DFT results

At the OFR2 level, Cs2NbCl4I2 [I4/mmm] shows a density of states within about 0.2 eV of the Fermi level of 1.205 states/eV per atom.
At the DFT-HSE06 level, Mg2Cu3SbO6 [R-3c] (-2.4% biaxial strain in the (10-10) plane) shows a computed band gap of 2.69 eV.
According to DFT-PBEsol, SnVPt2Se8 [P2/m] has a net moment of 0.11 μB per atom.
At the SevenNet-0 (machine-learned potential) level, Au1 Cu2 Sn3 [P6₃/mmc] shows a shear modulus (Hill average) of 16.01 GPa, a Young's modulus (Hill average) of 44.90 GPa, an elastic constant C11 of 92.76 GPa, an elastic constant C12 of 73.95 GPa, an elastic constant C13 of 61.54 GPa and an elastic constant C33 of 110.2 GPa.
According to vdW-DF-cx, MoReSe4 [P-6m2] has a net moment of 0.07 μB per atom.
At the DFT-PBEsol level, Co1 Ni2 [P-3m1] (remark: without LO-TO splitting) shows a top optical phonon of 281 cm⁻¹.
According to GLLB-SC, Be2 Bi1 P3 Si2 [C2] has a computed band gap of 0.89 eV.
At the DFT-r2SCAN level, ordered Sr₃Al₀.₅In₀.₅O [Fm-3m] (+1.5% equibiaxial strain in (001), other strain components zero) shows a density of states within about 0.2 eV of the Fermi level of 0.844 states/eV per atom, an energy relative to the unstrained cell of 3.174 meV/atom and a mean in-plane stress, positive in tension of 1.260 GPa.
According to DFT-PBEsol, In3 Pt1 Sn2 Sr3 [P-62m] (under uniaxial strain of -0.5% in the [0001] direction) has a volume of 26.8 Å³ per atom.
As measured, Cu2CdSnS4 (I-42m) has a = 5.586 Å (tetragonal) and a density of 4.75 g/cm³ (tetragonal, experimental). At the DFT-HSE06 level, stannite Cu₂CdSnS₄ shows a lattice constant a of 5.618 Å, a lattice constant c of 10.91 Å, a density of 4.691 g/cm³, a mean distance to the nearest neighbour of 2.378 Å, a shortest distance from Sn to its first shell of neighbours of 2.416 Å and a longest distance from Sn to its first shell of neighbours of 2.416 Å.
According to SOGGA, BaHg2 [Imma] has a volume of 29.1 Å³ per atom.
In the lab, ICl3 (P-1) shows a formation enthalpy of -21.8 kcal/mol, or -0.236 eV/atom (298 K). According to DFT-r2SCAN, ICl3 [P-1] (remark: doubtful: it includes the strain energy of another functional's geometry) has an energy of formation of -0.33 eV per atom.
At the DFT-r2SCAN level, Cu2 Hf1 Pd1 Sc2 Zn3 [Amm2] ((001) plane strained biaxially by -0.75%) shows a density of states within about 0.2 eV of the Fermi level of 0.683 states/eV per atom, an energy relative to the unstrained cell of 0.650 meV/atom and a mean in-plane stress, positive in tension of -1.018 GPa.
At the SCAN level, BeSnPBi [Cc] (remark: doubtful: it includes the strain energy of another functional's geometry) shows an energy of formation of -0.02 eV per atom.
At the EAM (force field) level, γ-TiAl [P4/mmm] (+1.5% uniaxial strain along [110]) (remark: without LO-TO splitting) shows a top optical phonon of 288 cm⁻¹.
At the DFT-r2SCAN level, ordered In₀.₇₅Al₀.₂₅P₀.₇₅As₀.₂₅ [Cm] ((010) plane strained biaxially by +1.2%) shows a mean electron mass of 0.09 electron masses.